Calculated properties

DFT-HSE06 gives NbNi2Zn (space group No. 123) a DOS within ~0.2 eV of EF of 0.381 states/eV per atom and a mean Fermi velocity ⟨vF⟩ of 5.609 10⁵ m/s.
MGGAC predicts that BiCuO4 (space group No. 65) (-1% biaxial strain in the (001) plane) has a DOS within ~0.2 eV of EF of 0.395 states/eV per atom.
HISS predicts that Zr3Sb (space group No. 221) has a DOS within ~0.2 eV of EF of 1.034 states/eV per atom and a mean Fermi velocity ⟨vF⟩ of 3.060 10⁵ m/s.
DFT-r2SCAN gives Hf3C2N (space group No. 139) a DOS within ~0.2 eV of EF of 0.181 states/eV per atom, an orientationally averaged unscreened plasma frequency of 5.787 eV, an ωp (basal plane) of 5.859 eV, a ħω_p,c of 5.640 eV, an orientationally averaged ρλ figure of merit of 13.68 10⁻¹⁶ Ω m² and a ρ0λ within the basal plane of 13.36 10⁻¹⁶ Ω m².
DFT (LDA) predicts that MoS3 (space group No. 74) (-2% biaxial strain in the (001) plane) has a DOS within ~0.2 eV of EF of 0.746 states/eV per atom.
DFT-HSE06 predicts that NbRu5 (space group No. 189) has a DOS within ~0.2 eV of EF of 0.794 states/eV per atom, a modulus of rigidity (Hill average) of 169.5 GPa, a Hill Young's modulus EH of 431.6 GPa, an elastic stiffness coefficient c11 of 529.4 GPa, an elastic stiffness coefficient c12 of 221.4 GPa and an elastic stiffness coefficient c13 of 189.4 GPa.
DFT (LDA) predicts that BaHfAs2 (space group No. 166) has a DOS within ~0.2 eV of EF of 0.191 states/eV per atom and a mean Fermi velocity ⟨vF⟩ of 6.080 10⁵ m/s.
DFT (LDA) gives RbErTe2 (space group No. 166) (on the lattice of KErTe2) (remark: doubtful) a DOS within ~0.2 eV of EF of 4.363 states/eV per atom.
LAK predicts that GaAl3N3As (space group Cm) (at 4 GPa) has a DOS within ~0.2 eV of EF of 0.054 states/eV per atom.
DFT-PBEsol predicts that CaAg2La (space group No. 225) has a DOS within ~0.2 eV of EF of 0.776 states/eV per atom, a mean Fermi velocity ⟨vF⟩ of 4.150 10⁵ m/s, an orientationally averaged unscreened plasma frequency of 4.331 eV and an orientationally averaged ρλ figure of merit of 13.11 10⁻¹⁶ Ω m².
SCAN predicts that Rh3CuIn4 (space group No. 123) has a DOS within ~0.2 eV of EF of 0.373 states/eV per atom.
mBEEF gives Y2RuNiZn (space group Imm2) a DOS within ~0.2 eV of EF of 0.619 states/eV per atom.
mBEEF gives NiSnTe2 (space group R-3m) a DOS within ~0.2 eV of EF of 0.662 states/eV per atom and a mean Fermi velocity ⟨vF⟩ of 6.928 10⁵ m/s.
MS-PBEl gives PtAg2Cu (space group Cmmm) a DOS within ~0.2 eV of EF of 0.338 states/eV per atom and a mean Fermi velocity ⟨vF⟩ of 7.857 10⁵ m/s.
DFT-HSE06 gives In2B3AsBi4 (space group No. 160) a DOS within ~0.2 eV of EF of 0.314 states/eV per atom.
DFT-PBEsol gives BaCu2Si2N (space group No. 139) a DOS within ~0.2 eV of EF of 0.303 states/eV per atom, a modulus of rigidity (Hill average) of 49.28 GPa, a Hill Young's modulus EH of 127.8 GPa, an elastic stiffness coefficient c11 of 160.2 GPa, an elastic stiffness coefficient c12 of 56.83 GPa and an elastic stiffness coefficient c13 of 75.50 GPa.
DFT-r2SCAN predicts that ScNi (space group No. 221) has a DOS within ~0.2 eV of EF of 0.619 states/eV per atom, a mean Fermi velocity ⟨vF⟩ of 6.518 10⁵ m/s, an orientationally averaged unscreened plasma frequency of 6.587 eV and an orientationally averaged ρλ figure of merit of 7.179 10⁻¹⁶ Ω m².
DFT-r2SCAN predicts that MgSc2Ru (space group No. 123) (on the lattice of MgSc2Zr) has a DOS within ~0.2 eV of EF of 0.461 states/eV per atom and a mean Fermi velocity ⟨vF⟩ of 5.105 10⁵ m/s.
MS-PBEl gives HfRhPt (space group No. 44) (on the lattice of TaRhPt) a DOS within ~0.2 eV of EF of 0.787 states/eV per atom and a mean Fermi velocity ⟨vF⟩ of 3.631 10⁵ m/s.
optB88-vdW gives Pt2Co3 (space group No. 166) (on the lattice of Pt2Cu3) a DOS within ~0.2 eV of EF of 1.062 states/eV per atom, a spin polarization ratio near the Fermi energy of -65.12 % and a highest spin magnetic moment among all atomic sites of 1.844 μB.
LDA (VWN) gives La2RuP (space group No. 38) a DOS within ~0.2 eV of EF of 0.824 states/eV per atom and a mean Fermi velocity ⟨vF⟩ of 2.793 10⁵ m/s.
DFT-r2SCAN predicts that MnFe2Co3 (space group No. 123) has a DOS within ~0.2 eV of EF of 0.185 states/eV per atom, a spin polarization ratio near the Fermi energy of 56.90 % and a highest spin magnetic moment among all atomic sites of 3.384 μB.
DFT-HSE06 gives Ag5Sn2 (space group P4/mmm) a DOS within ~0.2 eV of EF of 0.276 states/eV per atom.
MS-B86bl predicts that ZrAuBr6 (space group No. 2) has a DOS within ~0.2 eV of EF of 0.559 states/eV per atom.
r2SCAN+SOC gives ordered Zr0.5Ti0.5Sb (space group No. 166) a DOS within ~0.2 eV of EF of 0.837 states/eV per atom and a mean Fermi velocity ⟨vF⟩ of 3.468 10⁵ m/s.
AM05 gives Zn3Ge5 (space group No. 166) (remark: doubtful) a DOS within ~0.2 eV of EF of 0.341 states/eV per atom.
DFT-PBEsol predicts that Zr2RuZn (space group P4/mmm) (on the lattice of Ti2RuZn) has a DOS within ~0.2 eV of EF of 0.448 states/eV per atom, a mean Fermi velocity ⟨vF⟩ of 3.988 10⁵ m/s, an orientationally averaged unscreened plasma frequency of 4.657 eV, an ωp (basal plane) of 4.899 eV, a ħω_p,c of 4.130 eV and an orientationally averaged ρλ figure of merit of 12.91 10⁻¹⁶ Ω m².
DFT-HSE06 gives Ta2V2WCr (space group P4mm) a DOS within ~0.2 eV of EF of 0.879 states/eV per atom.
DFT-HSE06 gives In4PBiSb2 (space group No. 160) a DOS within ~0.2 eV of EF of 0.041 states/eV per atom.
TASK gives InBNP (space group No. 26) a DOS within ~0.2 eV of EF of 0.049 states/eV per atom.
DFT-PBEsol predicts that Zr4SnPN2 (space group No. 187) has a DOS within ~0.2 eV of EF of 0.340 states/eV per atom, a modulus of rigidity (Hill average) of 96.76 GPa, a Hill Young's modulus EH of 244.0 GPa, an elastic stiffness coefficient c11 of 270.6 GPa, an elastic stiffness coefficient c12 of 107.8 GPa and an elastic stiffness coefficient c13 of 118.3 GPa.
MS-PBEl gives ScPdGe (space group P-62m) a DOS within ~0.2 eV of EF of 0.518 states/eV per atom.